Calculated properties

WPd₄ intermetallic [I4/m] by DFT-PBEsol => incompressibility 245 GPa